Calculated properties

crystal & symmetry & case & functional & remark & work function [eV] \\
\hline
tetragonal AsScY(101) slab & P4/nmm & thickness t = 7.2 Å & r2SCAN meta-GGA & - & 2.41 \\
Sc6SiTe5 & C2/m & (010) surface, 6.1 Å film & r2SCAN meta-GGA & - & 3.35 \\
IrTe5 & C2/m & (010) surface, 10.2 Å film & r2SCAN meta-GGA & - & 4.85 \\
orthorhombic AgCa6Ga5(010) slab & Cmmm & thickness t = 15.3 Å & HSE06 hybrid DFT & doubtful: the cells may differ in a second way, such as a distortion that only some of them made, so their differences needn't come from the stated change & 3.19 \\
RuNi2Cu2 & R-3m & (11-20) surface, 6.4 Å film & WC & - & 4.43 \\
rhombohedral S3Zr2(11-20) slab & R-3 & thickness t = 12.3 Å & DFT-LDA & - & 4.78 \\
monoclinic CoGe4Pt2(010) slab & C2/m & thickness t = 8.3 Å & HSE12 & - & 4.50 \\
cubic NiPbTh(110) slab & F-43m & thickness t = 13.9 Å & DFT (PBEsol) & - & 3.51 \\
orthorhombic HfSbTe(100) slab & Immm & thickness t = 7.7 Å & r2SCAN+rVV10 & - & 4.36 \\
Mn2ZnC & R3m & (11-20) surface, 8.4 Å film & HSE06 hybrid DFT & doubtful & 4.06 \\
tetragonal CuInPt2(100) slab & I4/mmm & thickness t = 8.1 Å & HSE06 hybrid DFT & doubtful: the k-mesh, or the interpolation on it, may be too coarse & 4.67 \\
orthorhombic As2CaPd(001) slab & Cmcm & thickness t = 4.6 Å & MS-B86bl & - & 4.08 \\
HfTiSSe3 & - & sheet & DFT-LDA & doubtful & 5.80 \\
NbW2Mo & Fm-3m & (110) surface, 4.5 Å film & r2SCAN+SOC & - & 4.48 \\
cubic AlIrMgRh(110) slab & F-43m & thickness t = 6.4 Å & optB88-vdW & - & 4.76 \\
Mo2V5 & - & thin (100)-oriented layer, thickness ≈ 9 Å, indexed as {332} in the underlying cubic cell & MS-PBEl & - & 3.74 \\
tetragonal NiRh3(100) slab & I4/mmm & thickness t = 7.4 Å & r2SCAN meta-GGA & doubtful & 4.91 \\
tetragonal InPd2Ti2(100) slab & P4/mbm & thickness t = 7.4 Å & HSE06 hybrid DFT & - & 3.81 \\
trigonal ordered Ta0.5Nb0.5W2(11-20) slab & P-3m1 & thickness t = 9.0 Å & optPBE-vdW & - & 4.78 \\
Pd3Ag & P63/mmc & (0001) surface, 9.1 Å film & SOGGA & - & 5.11 \\
orthorhombic Cr4Ni(010) slab & Fmmm & thickness t = 3.9 Å & r2SCAN meta-GGA & - & 4.81 \\
TiAl2 & Pmmn & (010) surface, 9.4 Å film & DFT-LDA & - & 3.76 \\
Mo3IrPt2 & P2/m & (100) surface, 14.6 Å film & v2-sregTM & - & 5.11 \\
tetragonal BaCaZn(100) slab & I4mm & thickness t = 13.5 Å & r2SCAN meta-GGA & - & 2.72 \\
hexagonal C2GeSZr4(11-20) slab & P-6m2 & thickness t = 8.4 Å & rMS-RPBEl & - & 2.94 \\
tetragonal Ag4Al2La(100) slab & I4/mmm & thickness t = 10.4 Å & MS-B86bl & - & 3.68 \\
monoclinic BiMoTi4(010) slab & C2/m & thickness t = 6.8 Å & r2SCAN+SOC & - & 3.41 \\
Au2CaSi2 & - & thin (100)-oriented layer, around 11 angstroms thick, outermost gold swapped out for silver & DFT (PBEsol) & - & 4.30 \\
Sc6SiSe5 & C2/m & (010) surface, 11.5 Å film & r2SCAN meta-GGA & - & 2.95 \\
Ti4TaAl5 & P4/mmm & (101) surface, 8.3 Å film & HSE06 hybrid DFT & - & 3.69 \\
Ti4RuCoCu2 & P4mm & (110) surface, 4.3 Å film & DFT (PBEsol) & - & 4.32 \\
rhombohedral AgAu2RhSc4(11-20) slab & R-3m & thickness t = 9.4 Å & DFT (PBEsol) & - & 3.54 \\